Formula, Case, Method, Remark, Minimum interatomic distance between Mo of the adsorbed molecule and Pt of the substrate surface [angstrom], Minimum interatomic distance between C of the adsorbed molecule and Pt of the substrate surface [angstrom], Percentage elongation of the most stretched Mo-C bond of the adsorbate [%], Q_Bader(adsorbate) [e]
bare Pt(111), "Mo(C6H6)2 adsorbed, 1.07 nm² cell", r2SCAN+rVV10, crowded by its periodic images; its electronic state is in doubt; the adsorbed molecule has a nearly broken bond, 2.34, 2.11, 87, 0.69